Simulation summary

compound & symmetry & case & method & remark & result \\
\hline
trigonal InAuPdAg & P3m1 & - & PBE & - & density of electronic states g(E) within roughly 0.2 eV on either side of the Fermi level 0.312 states/eV per atom; average Fermi velocity 8.418 10⁵ m/s \\
rhombohedral HfNbB$_{2}$ & R$\bar{3}$m & on the lattice of HfNbC2 & PBE & - & density of electronic states g(E) within roughly 0.2 eV on either side of the Fermi level 0.344 states/eV per atom; average Fermi velocity 6.843 10⁵ m/s \\
hexagonal TaV$_{2}$N$_{3}$ & P$\bar{6}$m2 & - & PBEsol & doubtful & density of electronic states g(E) within roughly 0.2 eV on either side of the Fermi level 0.122 states/eV per atom \\
B2 VRu & Pm$\bar{3}$m & +3.6% shear strain between [001] and [110] & r²SCAN & - & density of electronic states g(E) within roughly 0.2 eV on either side of the Fermi level 1.494 states/eV per atom; average Fermi velocity 3.207 10⁵ m/s; isotropically averaged Drude plasma energy 6.015 eV; product of resistivity and electron mean free path, averaged over directions 5.114 10⁻¹⁶ Ω m²; ΔE vs. the undeformed cell 6.131 meV atom⁻¹; shear stress σ$_{s}$ 3.893 GPa \\
hexagonal LuAuGe & P6$_{3}$mc & - & PBEsol & doubtful & density of electronic states g(E) within roughly 0.2 eV on either side of the Fermi level 0.148 states/eV per atom \\
tetragonal RhNiTi$_{2}$ & P4/mmm & - & WC & - & density of electronic states g(E) within roughly 0.2 eV on either side of the Fermi level 1.129 states/eV per atom; average Fermi velocity 2.759 10⁵ m/s \\
Y2C & R-3m & -2% biaxial strain in the (0001) plane & PBE & - & density of electronic states g(E) within roughly 0.2 eV on either side of the Fermi level 0.859 states/eV per atom; average Fermi velocity 2.349 10⁵ m/s; ΔE vs. the undeformed cell 11.33 meV atom⁻¹; average in-plane stress (tensile positive) -3.920 GPa \\
hcp Cd & - & - & PBEsol & - & density of electronic states g(E) within roughly 0.2 eV on either side of the Fermi level 0.221 states/eV per atom; average Fermi velocity 14.20 10⁵ m/s \\
hexagonal LaAuGe & P6$_{3}$mc & +1.5% biaxial strain in the (0001) plane & PBE & doubtful & density of electronic states g(E) within roughly 0.2 eV on either side of the Fermi level 0.098 states/eV per atom \\
TaNbC2 & P4/mmm & - & PBEsol & - & density of electronic states g(E) within roughly 0.2 eV on either side of the Fermi level 0.330 states/eV per atom; average Fermi velocity 8.658 10⁵ m/s; polycrystalline shear modulus in the Voigt-Reuss-Hill approximation 209.2 GPa; VRH-averaged elastic modulus E 519.0 GPa; elastic constant C$_{11}$ 593.7 GPa; elastic constant C$_{12}$ 253.0 GPa \\
trigonal ordered InP$_{0.5}$Sb$_{0.5}$ & P3m1 & - & PBE & - & density of electronic states g(E) within roughly 0.2 eV on either side of the Fermi level 0.065 states/eV per atom \\
trigonal Ti$_{2}$PtAl & P3m1 & on the lattice of Ti2CuAl & r²SCAN & - & density of electronic states g(E) within roughly 0.2 eV on either side of the Fermi level 0.654 states/eV per atom; isotropically averaged Drude plasma energy 3.858 eV; ab-plane unscreened plasma frequency 4.573 eV; bare c-axis plasma frequency ω$_{p}$,c 1.679 eV; product of resistivity and electron mean free path, averaged over directions 13.68 10⁻¹⁶ Ω m²; ρλ perpendicular to the c-axis 9.872 10⁻¹⁶ Ω m² \\